Simulation summary

We ran RPBE on Ni at the Σ3 symmetric tilt boundary with (112) boundary plane and [1-10] tilt axis in fcc Rh (A = 0.71 nm² per solute) (remark: only its sign in r2SCAN was checked against measurements) and found that its free-surface minus interface segregation energy per solute atom (Rice-Wang, negative = embrittling), with the solute at its as-cleaved surface site is 0.01 eV.
We ran RPBE on Pb at the Σ9 (114)[1-10] symmetric tilt grain boundary in bcc Mo (one solute atom per 0.84 nm²) (remark: only its sign in r2SCAN was checked against measurements) and found that its Rice-Wang change in work of separation per solute atom, solute at its most stable site on either fracture surface (negative if embrittling) is -2.20 eV.
When hcp-Ru STGB (11-22)[1-100] with Zr solute (A = 0.95 nm² per solute) is calculated with DFT (PBEsol) (remark: only its sign in r2SCAN was checked against measurements), the Rice-Wang change in work of separation per solute atom, solute at its most stable site on either fracture surface (negative if embrittling) is -1.10 eV.
When Sb dopant at the coincident-lattice interphase boundary between Cu(111) and body-centred cubic Ta(110) (area per solute 0.78 nm², surface cell ratio 14:10, relative rotation 10.2°, residual Ta strain 3.1% / -2.7%) is calculated with r2SCAN meta-GGA (remark: this method missed its lab check; an idealized interface, with no sites tried inside the Ta; the conductor would break within itself first), the Rice-Wang change in cleavage work per impurity atom (negative when embrittling), impurity left on the Ta side of the cleaved interface is -1.99 eV and the work of separation with solute minus that without, per area (solute on the Ta side of the fracture) is -0.41 J m⁻².